DFT results

Au2 O3 Ru1 (space group P21/c) by DFT-r2SCAN → ΔHf -0.59 eV per atom
Dy2 Mg1 S4 (space group Pbam) by DFT-r2SCAN (remark: 4f moments left out) → net magnetization 0.00 Bohr magnetons per atom
ordered PtGe0.5Si0.5 (space group Pmn21) by DFT-r2SCAN → εd of occupied Pt states -4.73 eV
Ga1 La1 O6 Y2 (space group P21) by DFT-r2SCAN → ΔHf -3.40 eV per atom
Nd1 Ta2 Zr3 (space group Pmm2) by DFT-r2SCAN (remark: 4f moments left out) → net magnetization 0.00 Bohr magnetons per atom
Ca2Cu3ZnMn2Se8 (space group Cm) by DFT-r2SCAN → crystallographic density Dx 4.87 g/cm^3, cohesive energy of the solid 3.68 eV per atom, electronic DOS g(EF) 0.187 per eV per atom
Cu1 Ga1 Ti6 (space group Pmm2) by DFT-r2SCAN (remark: the magnetic order is undecided) → maximum local magnetic moment 0.85 Bohr magnetons, net magnetization 0.04 T, absolute value of the spin polarization at EF 1 %
Ge3 Sr1 W5 (space group P-1) by DFT-r2SCAN → crystallographic density Dx 11.62 g/cm^3, decomposition energy (negative if stable) 106 meV atom⁻¹, cohesive energy of the solid 6.00 eV per atom, electronic DOS g(EF) 0.35 per eV per atom
Ga3 S4 (space group P2/c) by r2SCAN+rVV10 → volume per atom 22.3 Å³ per atom
F5 Nb1 O16 S4 Zr2 (space group P1), spin-restricted by DFT-r2SCAN → ΔHf -2.27 eV per atom
Au1 In2 Zr2 (space group Pmm2) by DFT-r2SCAN → ΔHf -0.53 eV per atom
Co2 Cu1 Se2(100) surface (space group P-4m2) by DFT-r2SCAN → electron work function 5.13 eV
Cu2 O4 Ti1 (space group C2/c) by DFT-r2SCAN → computed direct band gap 0.85 eV
Al1 Au1 O6 W1 (space group P21/m) by DFT-r2SCAN → net magnetization 0.00 Bohr magnetons per atom
NbCr2C2 (space group P-3m1) by DFT-PBEsol → ΔHf -0.26 eV per atom
La3 Mn2 N4 P1 (space group P4/mmm) by DFT-r2SCAN → bulk modulus 122 GPa